According to PBEsol, CoNi₇ (Fm-3m) has a mass density of 9.404 g/cm3, an average nearest-neighbor distance of 2.448 Å, a cell length a of 6.923 Å, a mean interatomic distance between nickel and its 12 nearest neighbouring atoms of 2.448 Å and a mean interatomic distance between cobalt and its 12 nearest neighbouring atoms of 2.448 Å.
According to PBEsol, Co₂Rh₄Ni₅ (P-1) has a mass density of 10.63 g/cm3, an average nearest-neighbor distance of 2.477 Å, a cell length a of 4.429 Å, a cell length b of 5.659 Å, a lattice constant c of 5.704 Å and a mean interatomic distance between rhodium and its 12 nearest neighbouring atoms of 2.563 Å.
At the HSE06 level, Lu₃NbO₇ (Cmcm) shows a mass density of 8.726 g/cm3, an average nearest-neighbor distance of 2.063 Å, a cell length a of 10.39 Å, a cell length b of 7.246 Å, a lattice constant c of 7.377 Å and a mean interatomic distance between lutetium and its 4 nearest neighbouring atoms of 2.250 Å.
According to PBEsol, NaLi2AgIn2Ga2S8 (C2) has a mass density of 3.541 g/cm3, an average nearest-neighbor distance of 2.373 Å, a cell length a of 8.202 Å, a cell length b of 10.71 Å, a lattice constant c of 8.221 Å and an angle between the a and c axes of the conventional cell of 90.03 deg.
At the HSE06 level, La₃BiIn₄O₁₂ (Pm) shows a mass density of 7.597 g/cm3, an average nearest-neighbor distance of 2.198 Å, a cell length a of 5.682 Å, a cell length b of 8.228 Å, a lattice constant c of 5.971 Å and an angle between the a and c axes of the conventional cell of 90.74 deg.
According to r²SCAN, ordered Sr₁.₅Ca₁.₅V₂O₇ (Cmmm) has a mass density of 4.751 g/cm3, an average nearest-neighbor distance of 2.048 Å, a cell length a of 5.343 Å, a cell length b of 19.86 Å, a lattice constant c of 5.342 Å and a mean interatomic distance between strontium and its 9 nearest neighbouring atoms of 2.635 Å.
At the rVV10 level, NbPt₃S₈ (P-3m1) shows a mass density of 6.469 g/cm3, an average nearest-neighbor distance of 2.447 Å, a cell length a of 7.190 Å, a lattice constant c of 5.359 Å, a mean interatomic distance between platinum and its 6 nearest neighbouring atoms of 2.445 Å and a mean interatomic distance between niobium and its 6 nearest neighbouring atoms of 2.509 Å.
At the r²SCAN level, YLu₅Al₂N₂ (I4/mmm) shows a mass density of 8.655 g/cm3, an average nearest-neighbor distance of 2.508 Å, a cell length a of 6.545 Å, a lattice constant c of 9.368 Å, a mean interatomic distance between yttrium and its 2 nearest neighbouring atoms of 2.388 Å and a mean interatomic distance between lutetium and its 2 nearest neighbouring atoms of 2.311 Å.
According to r²SCAN, Sr₂AgPdNi₇Au (P-6m2) has a mass density of 8.568 g/cm3, an average nearest-neighbor distance of 2.592 Å, a cell length a of 5.204 Å, a lattice constant c of 8.241 Å, a mean interatomic distance between gold and its 6 nearest neighbouring atoms of 2.568 Å and a mean interatomic distance between nickel and its 6 nearest neighbouring atoms of 2.535 Å.
According to r²SCAN, ordered Pt₃Si₀.₇₅Ge₀.₂₅ (P-42m) has a mass density of 17.43 g/cm3, an average nearest-neighbor distance of 2.498 Å, a cell length a of 5.498 Å, a lattice constant c of 7.873 Å, a mean interatomic distance between germanium and its 12 nearest neighbouring atoms of 2.796 Å and a mean interatomic distance between silicon and its 12 nearest neighbouring atoms of 2.771 Å.
At the r²SCAN level, Tl₃In₃Ga₂C₆ (Pm) shows a mass density of 8.094 g/cm3, an average nearest-neighbor distance of 2.146 Å, a cell length a of 6.744 Å, a cell length b of 3.667 Å, a lattice constant c of 10.01 Å and an angle between the a and c axes of the conventional cell of 104.3 deg.
According to r²SCAN, Ba₂CaNi₃Sn₃Ge₆ (Fmm2) has a mass density of 6.626 g/cm3, an average nearest-neighbor distance of 2.644 Å, a cell length a of 6.485 Å, a cell length b of 19.35 Å, a lattice constant c of 10.25 Å and a mean interatomic distance between barium and its 17 nearest neighbouring atoms of 3.480 Å.
At the HSE06 level, scheelite-type LuVO4 (I41/a) shows a mass density of 7.005 g/cm3, an average nearest-neighbor distance of 1.815 Å, a cell length a of 4.982 Å, a lattice constant c of 11.07 Å and a mean interatomic distance between lutetium and its 8 nearest neighbouring atoms of 2.339 Å. As measured, LuVO4 (zircon type, I41/amd) has a density of 6.23 g/cm³.
According to HSE06, Zr4OsRu3Fe4Sn4 (P-43m) has a mass density of 10.28 g/cm3, an average nearest-neighbor distance of 2.709 Å, a cell length a of 6.311 Å, a mean interatomic distance between ruthenium and its 8 nearest neighbouring atoms of 2.748 Å and a mean interatomic distance between osmium and its 8 nearest neighbouring atoms of 2.778 Å.
According to PBEsol, LiSbSe₂ (I4₁/amd) has a mass density of 5.315 g/cm3, an average nearest-neighbor distance of 2.805 Å, a cell length a of 5.610 Å, a lattice constant c of 11.38 Å and a mean interatomic distance between antimony and its 6 nearest neighbouring atoms of 2.819 Å.
According to r²SCAN, Ag₂Hg₆BiSbO₁₂ (R-3) has a mass density of 9.274 g/cm3, an average nearest-neighbor distance of 2.086 Å, a cell length a of 9.753 Å, a lattice constant c of 12.66 Å, a mean interatomic distance between antimony and its 6 nearest neighbouring atoms of 2.006 Å and a mean interatomic distance between bismuth and its 6 nearest neighbouring atoms of 2.118 Å.